LAK on r2SCAN geometries gives a Zn atom (bonded to 4 O and 1 H; to 4 O without the defect; 1.83 Å from the defect) at an O vacancy holding two H (charge 0; as two H on metals; the missing O was bonded to 4 In; nearest metals In at 2.1 Å, In at 2.3 Å, In at 2.3 Å, In at 2.5 Å and Zn at 3.5 Å) in low-density amorphous structure of InGaZnO$_4$ at 5.53 grams per cubic centimetre (remark: such values missed their lab check; a learned potential made the glass; the structure isn't a minimum in HSE06) a quadrupole coupling C_Q of ⁶⁷Zn of 24.5 MHz.